Simulation summary

Within binary-encounter-Bethe (BEB) theory on Hartree-Fock orbitals with an ωB97M-V threshold, gaseous GaBr3(NCMe) (name: (acetonitrile)tribromogallium) (remark: not checked against measurements) is found to have a total electron-impact ionization cross section at 70 eV of 20.3 Å², a total electron-impact ionization cross section at 100 eV of 19.4 Å², a total electron-impact ionization cross section at 200 eV of 15.0 Å², a total electron-impact ionization cross section at 500 eV of 8.78 Å² and a total electron-impact ionization cross section at 1000 eV of 5.36 Å².
gaseous AgH (name: silver monohydride) was studied in binary-encounter-Bethe (BEB) theory on Hartree-Fock orbitals with an ωB97M-V threshold (remark: not checked against measurements; Hartree-Fock's electronic state may differ from DFT's), where its total electron-impact ionization cross section at 70 eV equals 5.55 Å², its total electron-impact ionization cross section at 100 eV equals 5.49 Å², its total electron-impact ionization cross section at 200 eV equals 4.60 Å², its total electron-impact ionization cross section at 500 eV equals 2.88 Å² and its total electron-impact ionization cross section at 1000 eV equals 1.80 Å².
Within binary-encounter-Bethe (BEB) theory on Hartree-Fock orbitals with an ωB97M-V threshold, gaseous MoOBr2 (name: dibromooxomolybdenum) (remark: not checked against measurements; Hartree-Fock's electronic state may differ from DFT's) is found to have a total electron-impact ionization cross section at 70 eV of 12.6 Å², a total electron-impact ionization cross section at 100 eV of 12.1 Å², a total electron-impact ionization cross section at 200 eV of 9.57 Å², a total electron-impact ionization cross section at 500 eV of 5.61 Å² and a total electron-impact ionization cross section at 1000 eV of 3.40 Å².
gaseous AlCl(OiPr) (name: chloro(isopropoxo)aluminium) was studied in binary-encounter-Bethe (BEB) theory on Hartree-Fock orbitals with an ωB97M-V threshold (remark: not checked against measurements), where its total electron-impact ionization cross section at 70 eV equals 15.0 Å², its total electron-impact ionization cross section at 100 eV equals 14.6 Å², its total electron-impact ionization cross section at 200 eV equals 11.5 Å², its total electron-impact ionization cross section at 500 eV equals 6.74 Å² and its total electron-impact ionization cross section at 1000 eV equals 4.08 Å².
Within binary-encounter-Bethe (BEB) theory on Hartree-Fock orbitals with an ωB97M-V threshold, gaseous Htriaz (name: 1,3-diisopropyltriazene) (remark: not checked against measurements) is found to have a total electron-impact ionization cross section at 70 eV of 21.1 Å², a total electron-impact ionization cross section at 100 eV of 20.8 Å², a total electron-impact ionization cross section at 200 eV of 16.8 Å², a total electron-impact ionization cross section at 500 eV of 9.94 Å² and a total electron-impact ionization cross section at 1000 eV of 6.05 Å².
Within binary-encounter-Bethe (BEB) theory on Hartree-Fock orbitals with an ωB97M-V threshold, gaseous Ir(SiH3)(CO) (name: carbonyl(silyl)iridium) (remark: not checked against measurements; Hartree-Fock's electronic state may differ from DFT's) is found to have a total electron-impact ionization cross section at 70 eV of 13.6 Å², a total electron-impact ionization cross section at 100 eV of 13.1 Å², a total electron-impact ionization cross section at 200 eV of 10.4 Å², a total electron-impact ionization cross section at 500 eV of 6.15 Å² and a total electron-impact ionization cross section at 1000 eV of 3.74 Å².
gaseous MoHCl3 (name: trichlorohydridomolybdenum) was studied in binary-encounter-Bethe (BEB) theory on Hartree-Fock orbitals with an ωB97M-V threshold (remark: not checked against measurements; Hartree-Fock's electronic state may differ from DFT's), where its total electron-impact ionization cross section at 70 eV equals 13.6 Å², its total electron-impact ionization cross section at 100 eV equals 13.2 Å², its total electron-impact ionization cross section at 200 eV equals 10.4 Å², its total electron-impact ionization cross section at 500 eV equals 6.04 Å² and its total electron-impact ionization cross section at 1000 eV equals 3.65 Å².
Within binary-encounter-Bethe (BEB) theory on Hartree-Fock orbitals with an ωB97M-V threshold, gaseous FeF (name: iron monofluoride) (remark: not checked against measurements; Hartree-Fock's electronic state may differ from DFT's; a ground state's spin is unsure) is found to have a total electron-impact ionization cross section at 70 eV of 4.28 Å², a total electron-impact ionization cross section at 100 eV of 4.36 Å², a total electron-impact ionization cross section at 200 eV of 3.89 Å², a total electron-impact ionization cross section at 500 eV of 2.61 Å² and a total electron-impact ionization cross section at 1000 eV of 1.69 Å².